Computed values

## Lu2LaAlO6 (space group I4/m)
MACE-MPA-0 (machine-learned potential) results
cell volume per atom: 13.1 Å^3/atom